Computed values

CH3CH2OH(a) → CH2CH2OH(a) + H(a) on the Mo(110) surface with a preadsorbed chlorine density of 8.9 atoms/nm², simulation cell of 1.12 nm² in the surface plane
functional: optB88-vdW//rev-vdW-DF2
remark: not checked against measurements; the layer rearranges into a higher form than its reference, and a lower one may exist
reaction energy relative to isolated adsorbed species, without coadsorbate interactions: 1.12 eV

adsorbate-free anatase TiO2(101), reaction AlMe2(OiPr) → AlMe(OiPr)* + Me* (dissociative adsorption), periodic cell with a 1.16 nm² cross section
functional: RPBE//r2SCAN+rVV10
remark: r2SCAN+rVV10 missed its lab check on barriers; a lower path may exist
reaction barrier with respect to the adsorbed initial state: 0.84 eV
transition-state energy relative to the separated reactants: 0.09 eV
reverse activation energy: 0.85 eV